| Compound | Space group | Method | Result |
|---|---|---|---|
| TaLi$_3$O$_4$ | P2/c | r²SCAN | average on-site IFC (Li) 55 N/m; average on-site IFC (Ta) 603 N/m; average on-site IFC (O) 223 N/m |
| SrHI | P4/nmm | r²SCAN+rVV10 | average on-site IFC (Sr) 76 N/m; average on-site IFC (H) 42 N/m; average on-site IFC (I) 47 N/m |
| Al$_4$ZnO$_7$ | C2/c | r²SCAN | average on-site IFC (Zn) 171 N/m; average on-site IFC (Al) 429 N/m; average on-site IFC (O) 299 N/m |
| Zn$_2$SeS | P3m1 | r²SCAN | average on-site IFC (Zn) 104 N/m; average on-site IFC (Se) 153 N/m; average on-site IFC (S) 141 N/m |
| Ag2CdSiSeS3 | Cm | r²SCAN | average on-site IFC (Ag) 47 N/m; average on-site IFC (Cd) 81 N/m; average on-site IFC (Si) 264 N/m; average on-site IFC (Se) 132 N/m; average on-site IFC (S) 148 N/m |
| GaRbS$_2$ | C2/c | r²SCAN+rVV10 | average on-site IFC (Rb) 32 N/m; average on-site IFC (Ga) 190 N/m; average on-site IFC (S) 131 N/m |
| Ni$_3$Nb$_3$C | Fd$\bar{3}$m | r²SCAN | average on-site IFC (Nb) 176 N/m; average on-site IFC (Ni) 130 N/m; average on-site IFC (C) 270 N/m |
| Ir$_5$Ta$_4$Sb$_5$ | I$\bar{4}$ | r²SCAN | average on-site IFC (Ta) 265 N/m; average on-site IFC (Ir) 268 N/m; average on-site IFC (Sb) 200 N/m |
| FeNaAs | P4/nmm | r²SCAN | average on-site IFC (Na) 37 N/m; average on-site IFC (Fe) 121 N/m; average on-site IFC (As) 126 N/m |
| Al$_3$Pd$_5$ | Pbam | r²SCAN | average on-site IFC (Pd) 134 N/m; average on-site IFC (Al) 109 N/m |
| NdBO$_3$ | P$\bar{1}$ | r²SCAN | average on-site IFC (Nd) 226 N/m; average on-site IFC (B) 616 N/m; average on-site IFC (O) 309 N/m |
| Ga$_2$Mn$_3$Tb$_3$Si | P$\bar{6}$2m | r²SCAN | average on-site IFC (Tb) 109 N/m; average on-site IFC (Mn) 78 N/m; average on-site IFC (Ga) 100 N/m; average on-site IFC (Si) 105 N/m |
| ZnNiSnO4 | Imma | r²SCAN+U | average on-site IFC (Zn) 150 N/m; average on-site IFC (Ni) 215 N/m; average on-site IFC (Sn) 442 N/m; average on-site IFC (O) 214 N/m |
| K$_2$CdSbS$_4$H | P$\bar{1}$ | r²SCAN+rVV10 | average on-site IFC (K) 27 N/m; average on-site IFC (Cd) 101 N/m; average on-site IFC (Sb) 186 N/m; average on-site IFC (H) 139 N/m; average on-site IFC (S) 124 N/m |
| TaFeNi$_2$O$_6$ | R3 | r²SCAN+U | average on-site IFC (Ni) 194 N/m; average on-site IFC (Fe) 238 N/m; average on-site IFC (Ta) 471 N/m; average on-site IFC (O) 216 N/m |
| Li3VO4 | Pnma | r²SCAN | average on-site IFC (Li) 73 N/m; average on-site IFC (V) 825 N/m; average on-site IFC (O) 247 N/m |
| CaLaAsTe | R3m | r²SCAN+rVV10 | average on-site IFC (Ca) 65 N/m; average on-site IFC (La) 109 N/m; average on-site IFC (As) 94 N/m; average on-site IFC (Te) 75 N/m |
| GeSe$_2$O$_6$ | P2$_1$/c | r²SCAN | average on-site IFC (Ge) 422 N/m; average on-site IFC (Se) 520 N/m; average on-site IFC (O) 264 N/m |
| RbIn(SeO3)2 | Pnma | r²SCAN | average on-site IFC (Rb) 31 N/m; average on-site IFC (In) 260 N/m; average on-site IFC (Se) 565 N/m; average on-site IFC (O) 228 N/m |
| MoCuO$_4$ | P$\bar{1}$ | r²SCAN | average on-site IFC (Cu) 202 N/m; average on-site IFC (Mo) 755 N/m; average on-site IFC (O) 251 N/m |
| I6O18TiTl2 | #148 | r²SCAN | average on-site IFC (Tl) 27 N/m; average on-site IFC (Ti) 305 N/m; average on-site IFC (I) 573 N/m; average on-site IFC (O) 206 N/m |
| In$_2$SrBa$_2$As$_4$ | C2/m | r²SCAN+rVV10 | average on-site IFC (Ba) 51 N/m; average on-site IFC (Sr) 77 N/m; average on-site IFC (In) 111 N/m; average on-site IFC (As) 89 N/m |
| Y5N | R-3m | r²SCAN | average on-site IFC (Y) 91 N/m; average on-site IFC (N) 100 N/m |
| Nb6Zn7 | R-3m | r²SCAN | average on-site IFC (Nb) 165 N/m; average on-site IFC (Zn) 133 N/m |
| HgGa4P4Se | R3m | r²SCAN | average on-site IFC (Hg) 92 N/m; average on-site IFC (Ga) 165 N/m; average on-site IFC (P) 193 N/m; average on-site IFC (Se) 127 N/m |
| GaGeTe | R$\bar{3}$m | r²SCAN+rVV10 | average on-site IFC (Ga) 137 N/m; average on-site IFC (Ge) 182 N/m; average on-site IFC (Te) 113 N/m |
| AgPdF3 | P21/m | r²SCAN | average on-site IFC (Ag) 64 N/m; average on-site IFC (Pd) 377 N/m; average on-site IFC (F) 122 N/m |
| AgRbO | I4/mmm | r²SCAN | average on-site IFC (Rb) 39 N/m; average on-site IFC (Ag) 158 N/m; average on-site IFC (O) 144 N/m |
| SnZn$_2$Se$_4$ | I$\bar{4}$2m | r²SCAN+rVV10 | average on-site IFC (Zn) 99 N/m; average on-site IFC (Sn) 196 N/m; average on-site IFC (Se) 126 N/m |
| Mn$_2$Ti | P6$_3$/mmc | r²SCAN | average on-site IFC (Ti) 128 N/m; average on-site IFC (Mn) 161 N/m |
| antiperovskite Ca$_3$GeN | - | r²SCAN | average on-site IFC (Ca) 84 N/m; average on-site IFC (Ge) 39 N/m; average on-site IFC (N) 117 N/m |
| Ge$_2$TeSe | Pmc2$_1$ | r²SCAN+rVV10 | average on-site IFC (Ge) 63 N/m; average on-site IFC (Te) 79 N/m; average on-site IFC (Se) 74 N/m |